PBE0-D3(BJ)//ωB97X-D3(BJ) run on gas-phase dissociation Ru(dmbd)(CO)3 → Ru(dmbd)(CO)2 + CO, dmbd: 2,3-dimethylbutadiene (remark: not checked against measurements) finished: 0 K bond dissociation energy = 1.84 eV
B2GP-PLYP-D3(BJ)//ωB97X-D3(BJ) run on reaction IrF2(g) → IrF(g) + F(g) (remark: not checked against measurements) finished: 0 K bond dissociation energy = 4.82 eV
PBE0-D3(BJ)//ωB97X-D3(BJ) run on reaction OsOCl4(g) → OsOCl3(g) + Cl(g) (remark: not checked against measurements) finished: 0 K bond dissociation energy = 2.34 eV
PBE0-D3(BJ)//ωB97X-D3(BJ) run on reaction ReOF3(g) → ReF3(g) + O(g) (remark: not checked against measurements) finished: 0 K bond dissociation energy = 6.14 eV